First-principles data

amorphous SiO$_{2}$ with 4.1 OH/nm², band of the O-H stretch of hydrogen-bonded OH bonded to Si (one mode per cell) at the reacting site before the step O-H* + O-Hf(NEtMe)3* → (O)2Hf(NEtMe)2* + HNEtMe (earlier: Hf(NEtMe)4 binds at O-H and loses NEtMe as HNEtMe), A$_{cell}$ = 1.5 nm² by r2SCAN+rVV10 (remark: such values missed their lab check in r2SCAN+rVV10; one small patch, and a learned potential made the glass; rough for a hydrogen-bonded group) => anharmonic wavenumber (Morse estimate) 2778 cm-1